ZrSnPtSe4S2 [Cm] | r2SCANh (remark: doubtful: it includes the strain energy of another functional's geometry) | enthalpy of mixing ΔH_mix from the Cm end members ZrSnPtS6 and ZrSnPtSe6 -0.026 meV per atom